First-principles data

Within r²SCAN, Ru self-diffusion along the coincidence interface of Ru(0001) with bcc Ta(110) (matched at 6:5 surface cells, rotated by 19.5°, Ta strained by 0.2% and -1.8%) (remark: this method missed its lab check; an idealized interface; may depend on the cell's width) is found to have a Ru self-interstitial atom formation energy of 2.69 eV.